Task: estimate the r2SCAN+rVV10 result for Hg7S2Se3Te2 (space group R3m) (on the lattice of Cd7S2Se3Te2).
Answer: calculated electronic band gap 0.0 eV

Task: estimate the PET-OMat-S (machine-learned potential) result for Co₂AlSi₂ (space group P-3m1, trigonal) (biaxial ε_∥ = +1.5%, (10-10) plane).
Answer: E_strain 6.031 meV atom⁻¹ and half-trace of the in-plane stress tensor (compression negative) 5.141 GPa

Task: estimate the PET-OMat-S (machine-learned potential) result for RuGa₂ (space group Fddd, orthorhombic) (at 3 gigapascals) (remark: without LO-TO splitting).
Answer: highest phonon wavenumber at q = 0 (without LO–TO splitting) 284 1/cm

Task: estimate the DFT-HSE06 result for HfZrO₄ (space group I-4m2, tetragonal).
Answer: calculated electronic band gap 5.5 eV

Task: estimate the optB88-vdW result for LaPdCuZn (space group R3m, rhombohedral).
Answer: ΔE_f -0.5 eV per atom

Q: What does DFT-PBEsol give for Sc₅Nb₂O₁₂ (space group C2/m, monoclinic) (biaxial ε_∥ = -0.5%, (100) plane) (remark: without LO-TO splitting)?
A: The highest phonon wavenumber at q = 0 (without LO–TO splitting) is 781 1/cm.

Q: What does rVV10 give for Y₂InSbTe₆ (space group Cm, monoclinic)?
A: The ΔE_f is -0.8 eV per atom.

Task: estimate the DFT-HSE06 result for HgGaCl (space group P3m1, trigonal).
Answer: calculated electronic band gap 1.2 eV